Computed values

Within CCSD(T)//ωB97X-D3(BJ), H⁺ fragment ion production via e⁻ + S(O)H → SO + H⁺ + 2e⁻ in the gas phase (remark: not checked against measurements) is found to have a thermochemical threshold at 0 K of 16.05 eV.

A Zn atom (with a share of the trapped electrons; neighbours O at 2.00, 2.07 and 2.14 Å; nearest metal Ga at 2.55 Å; 1.75 Å from the defect) at an O vacancy (charge 0; the missing O was bonded to 1 Ga and 2 Zn; nearest metals Ga at 1.6 Å, Zn at 1.7 Å, Zn at 2.1 Å, Zn at 2.9 Å and Ga at 3.0 Å) in amorphous InGaZnO4 of low density (5.24 g/cm³) was studied in r²SCAN (remark: a learned potential made the glass; includes a lasting rearrangement of the glass), where its change in s-orbital occupation in the atomic sphere relative to the same atom in the defect-free structure equals 0.08.

HF adsorbed on hydroxylated MgO(111), with 13.1 bridging OH per nm² (coverage 1.09 per nm², intact) was studied in rev-vdW-DF2//r2SCAN+rVV10 (remark: not checked against measurements; at best metastable, as a reacted form is lower in r2SCAN+rVV10), where its adsorption energy (negative if bound) equals -0.83 eV.

A Zn atom (bonded to 5 O at 2.00 to 2.19 Å) in amorphous oxide with a metal composition of In:Ga:Zn = 3:1:2 (defect-free, quenched sample 4) was studied in r²SCAN (remark: such values missed their lab check; a learned potential made the glass), where its ⁶⁷Zn quadrupolar coupling constant C_Q equals 13.5 MHz and its asymmetry ηQ of the quadrupole coupling tensor equals 0.52.

Within r2SCAN+rVV10, 1,3-butadiene adsorbed on bare Cu(111) (coverage 1.14 per nm², intact) (remark: this method missed its lab check) is found to have an adsorption energy (negative if bound) of -1.12 eV.

Within r2SCAN+rVV10, one triplet O2 molecule in densified SiO2 glass (at one cell's bottleneck, in a ring of 7 Si and 7 O atoms, centred 1.87 Å from the nearest atom of the undisturbed glass, closest contact O to O 2.36 Å) (remark: not checked against measurements; the glass is a bond-switching model; the search can miss sites where the gas takes an electron or reacts) is found to have an Ea for permeation (highest transition state on the easiest route through the glass vs. the free gas) of 1.88 eV, an ETS − E_min for diffusion (TS: highest point of the easiest path through the glass, min: lowest-energy site) of 1.83 eV and a ZPE correction to the permeation barrier of 0.07 eV.

A surface Mo atom (bonded to H, O and 10 Mo, and to O of the adsorbate; 1.1 Å below the adsorbate-free surface's top heavy atom) beside reacted CF3COOH (split into C2F3O2 (on Mo) and H (on Mo)) on Mo(110), with half a layer of O in threefold hollows (2×1) (coverage 0.89 per nm²) was studied in PBEsol ΔSCF on r2SCAN+rVV10 geometries (remark: its lab check passed, but had no case like this; other products may be lower), where its Mo 3d5/2 core-level binding energy relative to EF (calibrated against one experimental peak) equals 228.17 eV and its ΔEB(Mo 3d5/2) relative to the substrate line equals 0.27 eV.

Within B2GP-PLYP-D3(BJ)//ωB97X-D3(BJ), the gas-phase dissociative ionization e⁻ + Mo(NMe2)3 → Mo(NMe2)2⁺ + NMe2 + 2 e⁻ (remark: not checked against measurements) is found to have a thermochemical threshold at 0 K of 8.93 eV.

NH3-induced Si–F bond rupture in SiF3-F in aqueous media (3 further explicit waters, etchant at 1 mol/L, associative path) was studied in LC-ωPBE-D3(BJ)/SMD//B3LYP-D4 (remark: this method missed its lab check), where its Gibbs free energy of the reactant complex relative to the separated reactants at 25 °C equals 32.0 kJ mol⁻¹, its Gibbs free energy at 25 °C of adduct intermediate Int1 referenced to the infinitely separated reactants equals -69.4 kJ mol⁻¹, its relative Gibbs energy of TS2 (2 H transfers, 25 °C, separated reactants = 0) equals -20.3 kJ mol⁻¹, its Gibbs free energy of the second intermediate (adduct) relative to the separated reactants at 25 °C equals -16.9 kJ mol⁻¹, its ΔG(isolated reactants → TS3) at 25 °C with the Si-N bond forming in TS3 equals 6.9 kJ mol⁻¹ and its ΔG(separated reactants → adduct IM3) at 25 °C equals -56.1 kJ mol⁻¹.

the reaction Si2* → 2 Si* on Si-terminated TaSi2(10-12) was studied in harmonic transition-state theory on rev-vdW-DF2 (remark: this method missed its lab check on barriers; the saddle has no imaginary mode on a rigid slab; the surface itself rearranges), where its log10 of the reverse reaction rate per site in s⁻¹ at unit coverages and 300 °C equals 9.1.

Within r²SCAN, C on S's site next to Ti on Mo's site in 2H-MoS2 (P63/mmc) (2H polytype, at the measured lattice, charge -1, Cs symmetry, local vibrational mode: the 3rd highest of 3) (remark: may lie within the host's longitudinal optical band) is found to have a KE(defect C)/KE(mode) of 0.56, a fraction of the mode's kinetic energy on a Ti atom 2.04 Å from the defect's C atom of 0.15, a fraction of the mode's kinetic energy on a Mo atom 2.00 Å from the defect's C atom of 0.07, a fraction of the mode's kinetic energy on a Mo atom 2.01 Å from the defect's C atom of 0.07, a fraction of the mode's kinetic energy on one S atom 2.07 Å from the defect C atom of 0.02 and a tilt of the defect C atom's oscillation direction away from the c-axis of 9 °.

Within transition-state theory on rev-vdW-DF2//r2SCAN+rVV10, C6H6 adsorbed on clean (0001) surface of ruthenium (1.01 nm² cell) (remark: this method missed its lab check on desorption) is found to have a molecular desorption activation energy from the local Arrhenius slope at 250 °C of 2.39 eV, a log10 of the first-order rate constant for molecular desorption in s⁻¹ at 150 °C of -11.6, a log10 of the first-order rate constant for molecular desorption in s⁻¹ at 250 °C of -6.1, a log10 of the first-order rate constant for molecular desorption in s⁻¹ at 350 °C of -2.5 and a log10 of the first-order rate constant for molecular desorption in s⁻¹ at 450 °C of 0.2.

Within LAK + Landauer transport, the Ta-terminated rock-salt TaN(111) / L12 Al3Sc(111) junction (listed from the bottom up, matched at 13:4 surface cells, strained by up to 1.6%, each crystal's close-packed rows turned from the last one's by 14°) (remark: the same calculation in r2SCAN missed its lab check on sharp joins of pure metals; an idealized interface) is found to have a resistance-area product of 2.06 fΩ m², a mean electron reflection coefficient for incidence from the bottom TaN layer of 81.5 %, a mean backscattering probability for electrons from the upper Al3Sc of 43.9 % and an areal Landauer conductance of 0.3050 ×10¹⁵ S/m².

Within HSE06 ΔSCF on r2SCAN+rVV10 geometries, a surface N atom (bonded to 2 Si, and to Zr of the adsorbate; 1.4 Å below the adsorbate-free surface's top heavy atom) beside the adsorbed product of the step N-H* + ZrCl4 → N-ZrCl3* + HCl on β-Si3N4(0001) termination carrying 6.0 NH2 + 6.0 NH per nm² (coverage 0.67 per nm²) (remark: its lab check passed, but had no case like this; the product may have lower forms) is found to have a BE(N 1s) relative to E_vac of the surface prior to adsorption (single-line experimental calibration) of 399.95 eV and a ΔEB(N 1s) relative to the substrate line of -0.49 eV.

the gas-phase reaction GeHF3 → GeHF2 + F was studied in ωB97M(2)//PBE0-D3(BJ), where its bond dissociation energy at 298 K (as an enthalpy) equals 535.2 kJ mol⁻¹.

Within r2SCAN+rVV10, the reaction Ru(EtCp)* + H2 → RuH* + EtCpH on AlN(0001), with NH2 on three in four of the top Al atoms and NH3 on the rest, carrying the product of N-H* + Ru(EtCp)2 → N-Ru(EtCp)* + EtCpH (1.00 nm² cell) (remark: the polar slab has an unscreened field; the precursor's own reaction is doubtful; the reference surface relaxed to a lower form) is found to have a dTS(H–C) of the bond formed in the reaction of 1.92 angstrom, a dTS(Ru–H) of the bond formed in the reaction of 1.59 angstrom, a H-H distance at the transition state, for a bond that the reaction breaks of 1.99 angstrom, a smallest of the 5 scissile ruthenium–carbon bond distances at the transition state of 2.08 angstrom, a longest ruthenium–carbon distance in the transition state among the 5 such bonds broken in the reaction of 3.03 angstrom and a minimum possible magnitude of the transition state's imaginary frequency of 282 cm-1.